1. HfHCp(NH)Cl adsorbed on Hf/N-terminated HfN(100): rev-vdW-DF2 shortest adsorbate-to-substrate Hf–N bond distance 2.30 Å, shortest adsorbate-surface Hf-Hf bond length 3.19 Å, shortest adsorbate-to-substrate Cl–Hf bond distance 2.59 Å, shortest adsorbate-to-substrate H–Hf bond distance 1.94 Å, shortest adsorbate-to-substrate N–Hf bond distance 2.04 Å, longest intra-adsorbate Hf-C bond length 2.52 Å